SiC (space group F-43m), C-site B impurity at the Lomer edge dislocation with Si core, Burgers vector 1/2⟨110⟩, line along ⟨110⟩, glide plane (001), core structure: 5/7 ring, one defect per 12.3 Å of line; r2SCAN meta-GGA (remark: the crystal between the cell's cores is strongly sheared); distance from B to its nearest atom (in the bulk, charge -1) 1.91 Å; Löwdin charge of B (in the bulk, charge -1) -1.14 e